DFT results

Q: What does PET-OMat-S (machine-learned potential) give for the (11-20) surface of NaBeAs (space group P63/mmc) (3.8 Å film)?
A: The surface energy γ is 0.7 J/m^2.

Q: What does DFT-PBE give for FeCo<sub>4</sub> (001) (space group Immm, no. 71) (thickness t = 12.6 Å)?
A: The surface energy γ is 2.4 J/m^2.

Task: estimate the DFT-PBE result for the (100) surface of α-PbO2-type SnO2 (space group Pbcn) (4.8 Å film).
Answer: surface energy γ 1.4 J/m^2

Q: What does PBE+D3(BJ) give for Ge<sub>3</sub>C (11-20) (space group P-6m2, no. 187) (thickness t = 7.3 Å) (remark: doubtful: it includes the strain energy of another functional's geometry)?
A: The surface energy γ is 0.2 J/m^2.

Task: estimate the PET-OMat-S (machine-learned potential) result for MgS (10-10) (space group P6<sub>3</sub>mc, no. 186) (thickness t = 10.3 Å).
Answer: surface energy γ 0.6 J/m^2

Task: estimate the DFT (LDA) result for Ni<sub>2</sub>Cu<sub>3</sub> (001) (space group C2/m, no. 12) (thickness t = 3.9 Å) (remark: doubtful: it includes the strain energy of another functional's geometry).
Answer: surface energy γ 2.9 J/m^2

Task: estimate the DFT (LDA) result for SC16 AlAs (001) (thickness t = 10.4 Å) (remark: doubtful: it includes the strain energy of another functional's geometry).
Answer: surface energy γ 0.7 J/m^2

Q: What does DFT-PBE give for CoNiSi<sub>4</sub> (11-20) (space group R-3m, no. 166) (thickness t = 7.6 Å)?
A: The surface energy γ is 1.5 J/m^2.

Q: What does PET-OMAD-S (machine-learned potential) give for Sc<sub>2</sub>In<sub>3</sub>AlN<sub>6</sub> (010) (space group C2/m, no. 12) (thickness t = 14.4 Å)?
A: The surface energy γ is 1.9 J/m^2.

Q: What does PET-OMAD-S+D3(BJ) (machine-learned potential) give for wurtzite ZnO (10-10) (space group P6<sub>3</sub>mc, no. 186) (thickness t = 5.6 Å)?
A: The surface energy γ is 1.2 J/m^2.

Task: estimate the r²SCAN+D3(BJ) result for ordered HgSe<sub>0.4</sub>Te<sub>0.6</sub> (11-20) (space group R3m, no. 160) (thickness t = 6.9 Å) (remark: doubtful: it includes the strain energy of another functional's geometry).
Answer: surface energy γ 0.3 J/m^2

Task: estimate the DFT-PBE result for ordered CdS<sub>0.75</sub>Se<sub>0.25</sub> (11-20) (space group P3m1, no. 156) (thickness t = 8.5 Å).
Answer: surface energy γ 0.3 J/m^2